Computed values

When a surface Rh atom (bonded to 12 Rh; 2.2 Å below the surface's top heavy atom; one of 16 alike) of clean Rh(111) surface is calculated with RPBE ΔSCF on r2SCAN+rVV10 geometries, the binding energy of the Rh 3d5/2 photoemission line (zero at the Fermi level, calibrated using one measured line) is 307.40 eV and the ΔBE(Rh 3d5/2) vs. the substrate peak is 0.18 eV.